DFT results

BEEF-vdW on rev-vdW-DF2 geometries gives an ordered monolayer of the carboxylic acid C3H6O2 (R-COOH → RCOO* + ½ H2, R = ethyl) on clean Al(111) single-crystal surface (1-molecule cell, 4.84 molecules/nm²) (remark: this kind of calculation missed its lab check; such changes were mostly too negative; a thicker slab binds a little more weakly) a work-function modification Δϕ due to the coating of -1.66 eV.
rev-vdW-DF2 predicts that an ordered monolayer of the thiol C10H5F17S (R-SH → RS* + H*, R = 1H,1H,2H,2H-perfluorodecyl, H* on a surface anion) on uncoated rutile-phase SnO2(110) (1-molecule cell, 2.33 molecules/nm²) (remark: this kind of calculation missed its lab check; sensitive to the slab's thickness; such changes were mostly too negative) has a coating-induced vacuum level shift without band bending of -0.06 eV.